{"formula": "Na2Pb3HfS6", "sg": "C2/m", "xc": "r2SCAN shifted to the HSE06 gap + spin-orbit coupling", "computed offset of the absorption onset above the band gap [eV]": 0.37, "direct absorption onset at α = 10 μm⁻¹ [eV]": 2.67, "direct absorption coefficient at 589 nm [per μm]": 0.92, "ideal solar cell efficiency η (thickness L = 0.5 μm, direct absorption) [%]": 17.8}
{"formula": "monoclinic KCaMnCl₆", "sg": "C2/c", "xc": "r2SCAN+U+rVV10 shifted to the HSE06 gap", "computed offset of the absorption onset above the band gap [eV]": 0.08, "direct absorption onset at α = 10 μm⁻¹ [eV]": 3.29, "direct absorption coefficient at 589 nm [per μm]": 0.00, "ideal solar cell efficiency η (thickness L = 0.5 μm, direct absorption) [%]": 12.8}
{"formula": "ZnV2O(PO4)2", "sg": "Pnma", "xc": "r2SCAN+U shifted to the HSE06 gap", "computed offset of the absorption onset above the band gap [eV]": 0.10, "direct absorption onset at α = 10 μm⁻¹ [eV]": 3.40, "direct absorption coefficient at 589 nm [per μm]": 0.00, "ideal solar cell efficiency η (thickness L = 0.5 μm, direct absorption) [%]": 9.2}
{"formula": "monoclinic Tm₄N₂S₃", "sg": "C2/m", "xc": "r2SCAN shifted to the HSE06 gap", "remark": "4f levels left out", "computed offset of the absorption onset above the band gap [eV]": 0.96, "direct absorption onset at α = 10 μm⁻¹ [eV]": 3.66, "direct absorption coefficient at 589 nm [per μm]": 0.00, "ideal solar cell efficiency η (thickness L = 0.5 μm, direct absorption) [%]": 3.9}